DFT results

Calculations on cubic double perovskite Sr2MnWO6 with LDA yield a calculated energy gap of 0.00 eV.

Calculations on HfZrSe4 (#11) (-3% strain applied along the [100] axis) with optB88-vdW yield an orientationally averaged effective hole mass (harmonic average) of 0.298 m0.

With PBE, we obtain for rock-salt calcium monoselenide a one-third of the trace of the high-frequency dielectric tensor of 5.632, a long-wavelength index of refraction (isotropic average) of 2.373 and an extraordinary minus ordinary refractive index of 0.000. When it is measured, the electronic permittivity is 5.1 (rock-salt) and the refractive index is 2.245 (at 656 nm).

With HSE06@PBE, we obtain for Rb3Cl2Br (#187) (uniaxial [0001] strain of +2.4%, laterally clamped) a calculated energy gap of 5.23 eV.